Calculated properties

* BaPtZnGa in R3m: r²SCAN density of states at the Fermi level with spin-orbit coupling 0.42 per eV per atom
* AuZn2 in Cmcm: r²SCAN density of states at the Fermi level with spin-orbit coupling 0.23 per eV per atom
* As₄Hf₂ScZr in P2/m, No. 10: r²SCAN density of states at the Fermi level with spin-orbit coupling 0.42 per eV per atom
* Cu₂IO in I4̄2d, No. 122: r²SCAN density of states at the Fermi level with spin-orbit coupling 0.49 per eV per atom
* Ca2RhPt3As4 in P-4m2: r²SCAN density of states at the Fermi level with spin-orbit coupling 0.61 per eV per atom
* MgPd₁₄Ta in P4/mmm, No. 123: r²SCAN density of states at the Fermi level with spin-orbit coupling 0.81 per eV per atom
* AuBa₆RhSr₂ in Fm3̄m, No. 225: r²SCAN density of states at the Fermi level with spin-orbit coupling 0.78 per eV per atom
* VMnFeIr in F-43m: r²SCAN density of states at the Fermi level with spin-orbit coupling 0.40 per eV per atom, cohesive energy with SOC 5.00 eV per atom